Simulation summary

| compound | symmetry | case | functional | remark | result |
|---|---|---|---|---|---|
| Pd-Ni compound PdNi6 | #139 | - | PBEsol | - | average DOS within approximately ±0.4 eV of the Fermi level 1.505 states/eV per atom; degree of spin polarisation around E_F -63.61 %; maximum atom-resolved spin moment 0.689 μB |
| Sc9NbGe6 | P-31m | far pair | LDA | doubtful: the average over energy may be far from the value at the Fermi level itself, and can even change the other way | average DOS within approximately ±0.4 eV of the Fermi level 0.735 states/eV per atom |
| Al4HfZr2C6 | R3m | neutral Hf vacancy, 52-atom cell | r2SCAN | - | average DOS within approximately ±0.4 eV of the Fermi level 0.262 states/eV per atom |
| TaAu4 | C2/m | Ti substituting for Ta, 1 in 6 | HSE06 | - | average DOS within approximately ±0.4 eV of the Fermi level 0.511 states/eV per atom |
| body-centered cubic V | - | substitutional Sc dopant, 1 in 32 | r2SCAN+rVV10 | - | average DOS within approximately ±0.4 eV of the Fermi level 1.571 states/eV per atom |
| V-Mo compound VMo3 | #225 | Ti-for-vanadium substitution, 1 in 8 | r2SCAN | - | average DOS within approximately ±0.4 eV of the Fermi level 0.532 states/eV per atom |
| hP12-WB2 | P63/mmc | Y substituting for W, 25% Y | HSE06 | - | average DOS within approximately ±0.4 eV of the Fermi level 0.213 states/eV per atom |
| Cu-Al compound Cu2Al3 | #164 | Ga-for-Cu substitution, 1 in 12 | MVS | - | average DOS within approximately ±0.4 eV of the Fermi level 0.230 states/eV per atom |
| Ba-Sr-Ca compound BaSr4Ca4 | #139 | La-for-Sr substitution, 1 in 12 | HSE06 | - | average DOS within approximately ±0.4 eV of the Fermi level 1.032 states/eV per atom |
| Ta2W2S3Se5 | P3m1 | - | rVV10 | - | average DOS within approximately ±0.4 eV of the Fermi level 0.360 states/eV per atom |
| hafnium sulfide Hf2S | #194 | Pd-for-Hf substitution, 1 in 16 | PBEsol | - | average DOS within approximately ±0.4 eV of the Fermi level 0.514 states/eV per atom |
| YAlSi | P31m | - | PBEsol | - | average DOS within approximately ±0.4 eV of the Fermi level 0.396 states/eV per atom |
| barium tungsten aluminum oxide Ba2WAlO6 | #225 | Ga-for-Al substitution, 1 in 4 | HSE06 | doubtful: the cells may differ in a second way, such as a distortion that only some of them made, so their differences needn't come from the stated change | average DOS within approximately ±0.4 eV of the Fermi level 0.231 states/eV per atom |
| Pt-Ag compound Pt5Ag3 | #8 | Al-for-Pt substitution (site 1 of 3), 1 in 20 | GAM | - | average DOS within approximately ±0.4 eV of the Fermi level 0.703 states/eV per atom |
| W2N3 | Cm | - | PBEsol | doubtful: the average over energy may be far from the value at the Fermi level itself, and can even change the other way | average DOS within approximately ±0.4 eV of the Fermi level 0.099 states/eV per atom |
| Sr-Pt-Zn compound SrPt2Zn4 | #136 | neutral missing Pt atom, 28-atom cell | HSE06 | - | average DOS within approximately ±0.4 eV of the Fermi level 0.258 states/eV per atom |